Calculated properties

Task: estimate the ωB97M-V/SMD//B3LYP-D4 result for the first intermediate in the aqueous cleavage of the Si-N bond of SiF3-NHSi(OH)3 (a cluster model of silicon nitride) by F⁻ (3 further explicit waters, etchant at 1 mol/L, associative path; at this point: adduct).
Answer: Si-N Wiberg bond order (bond to the leaving group) 0.77, intrinsic atomic orbital charge on the central Si 2.00 e and intrinsic atomic orbital charge on the leaving N -1.23 e

Task: estimate the hybrid DFT (HSE06) result for the complex formed by a Te substitutional on As and As on the Ga site (Te(As)–As(Ga)) in zincblende GaAs (F-43m) (in its lowest form at each charge).
Answer: change in formation energy at a hydrostatic volume change of -1.5% (charge +1, Fermi level at the valence band top) 105 meV, change in formation energy at a hydrostatic volume change of +1.5% (charge +1, Fermi level at the valence band top) -104 meV, change in formation energy at -2% biaxial strain in the (001) plane in the most favourable orientation (charge +1, Fermi level at the valence band top) 235 meV, change in formation energy at +2% biaxial strain in the (001) plane in the most favourable orientation (charge +1, Fermi level at the valence band top) -29 meV, change in formation energy at -1% strain under uniaxial stress along [110] in the most favourable orientation (charge +1, Fermi level at the valence band top) 82 meV and change in formation energy at +1% strain under uniaxial stress along [110] in the most favourable orientation (charge +1, Fermi level at the valence band top) -23 meV